First-principles data

Formula; Symmetry; Case; Functional; Formation energy [eV]
CuIn2PS2; I-4m2; neutral Cu vacancy, Cu-rich; r²SCAN; 0.61
galena (lead sulfide); Fm-3m; neutral Pb vacancy defect, Pb-rich regime; r²SCAN+rVV10; 1.93
Sc2TaN3; Pnma; neutral N vacancy defect, N-rich regime; r²SCAN; 3.34
beta-silicon nitride; P63/m; neutral N vacancy defect, N-rich regime; r²SCAN; 5.81
CoMoN2; P63/mmc; neutral N vacancy defect, N-rich regime; r²SCAN; 1.96
nickel tantalate (NiTa2O6); P42/mnm; neutral O vacancy defect, O-rich regime; r²SCAN+U; 6.43
Nb4AlC2; P63/mmc; neutral C vacancy, C-rich; r²SCAN; 3.09
Cu3HfTa3O12; R-3; neutral O vacancy defect, O-rich regime; r²SCAN; 4.44
Ni2Si3; P63/mmc; neutral Ni vacancy defect, Ni-rich regime; r²SCAN; 2.22
Na3LiMo6Se8; P-1; neutral Se vacancy defect, Se-rich regime; r²SCANh; 3.58
ordered Ge0.2Si0.8; I41/a; neutral Si vacancy defect, Si-rich regime; r²SCAN; 3.85
α-zinc pyrovanadate; -; neutral O vacancy defect, O-rich regime; r²SCAN; 4.05
Ca6Sc15Th2HfO32; Pm; neutral O vacancy defect, O-rich regime; r²SCAN; 6.33
Sr6Cd2As2S5; R-3m; neutral S vacancy, S-rich; r²SCAN+rVV10; 5.36
KCdAs; P4/nmm; neutral Cd vacancy defect, Cd-rich regime; r²SCAN; 1.59
Y2Mn3Te3O18; R32; neutral O vacancy defect, O-rich regime; r²SCAN+rVV10; 2.57
Bi5Ru2O12; C2/m; neutral Bi vacancy defect, Bi-rich regime; r²SCAN; 3.91
Na7Nb8O24; R3; neutral O vacancy defect, O-rich regime; r²SCAN; -0.84
Ca5Au2Sb; I4/mcm; neutral Ca vacancy, Ca-rich; r²SCAN; 0.93
Cs2Pd3Se4; Fmmm; neutral Se vacancy defect, Se-rich regime; r²SCAN; 2.38
Ca2YAgAsBr5; P-3m1; neutral Br vacancy defect, Br-rich regime; r²SCAN+rVV10; 4.13
LiZn3In5Te2Se9; C2; neutral Te vacancy defect, Te-rich regime; r²SCAN+rVV10; 3.06
VWGaB2; Pmmn; neutral Ga vacancy defect, Ga-rich regime; r²SCAN; 0.10
CdGa35N36; P3m1; neutral N vacancy, N-rich; r²SCAN; 0.35